formula  case  method  remark  leaving-group distance d(Si–C_lg) at the attacked Si [Å]  r(Si_attacked–H_mol) for the molecule's attacking atom [Å]  internuclear distance r between the attacking and transferred H atoms of the molecule [Å]  distance d(C–H) between the leaving and transferred atoms [Å]
amorphous hydrogenated silicon carbonitride (a-SiCN:H) containing 21 at.% hydrogen (Si₄₆N₃₂C₂₆H₂₈ model)  reaction Si-C + H2 → Si-H + H-C of one molecule with one Si-C bond, initial state with the molecule next to the bond, one site chosen for a low-lying TS, bond length 2.09 Å, attacked Si neighbors: 2 N + 2 C, leaving C neighbors: 1 H + 3 Si, angles to the bond: 101°, 111°, 129°  r²SCAN+rVV10  the glass is a bond-switching model  2.09  2.26  0.75  2.54